First-principles data

## amorphous InGaZnO4 (cooled at 3 K/ps), Zn atom (bonded to 5 O; 3.44 Å from the defect) at an O vacancy holding one H (charge +1; as H on metal; the missing O was bonded to 2 In and 1 Ga; nearest metals Ga at 1.9 Å, In at 2.0 Å, In at 2.4 Å, Ga at 3.3 Å and Zn at 3.4 Å)
LAK on r²SCAN geometries results
remark: such values missed their lab check; a learned potential made the glass
⁶⁷Zn NQCC (C_Q): -21.6 MHz